the transition state of the gas-phase protolysis Nb(OH)2Cl3 + H2O → Nb(OH)3Cl2 + HCl, singlet path
functional: ωB97X-D3(BJ)
Nb-Cl distance (breaking bond): 2.88 Å
Nb-Cl Mayer bond order (breaking bond): 0.40
H-O distance (breaking bond): 1.45 Å
H-O Mayer bond order (breaking bond): 0.22
Nb-O distance (forming bond): 2.04 Å
Nb-O Mayer bond order (forming bond): 0.74

prereaction complex for the ligand exchange NbH2Cl3(g) + SiH4(g) → NbH3Cl2(g) + SiH3Cl(g), in the singlet electronic state
functional: ωB97X-D3(BJ)
Nb-Cl distance (bond that the reaction breaks): 2.31 Å
Nb-Cl Mayer bond order (bond that the reaction breaks): 1.04
Si-H distance (bond that the reaction breaks): 1.51 Å
Si-H Mayer bond order (bond that the reaction breaks): 0.68
Nb-H distance (bond that the reaction forms): 2.02 Å
Nb-H Mayer bond order (bond that the reaction forms): 0.26